Within r²SCAN-D4, Mg(pyrazine)[Pt(CN)4] is found to have a magnitude of the SO2 adsorption energy of 67.7 kJ/mol, a magnitude of the CO2 adsorption energy of 40.6 kJ/mol, a largest free sphere diameter of 4.1 Å and a void volume fraction of 53.4 %.